Simulation summary

## F6 Sr2 Zn1 (I4/mmm, no. 139)
PET-MAD-S 1.6 (machine-learned potential) results
V/N: 13.6 Å³ per atom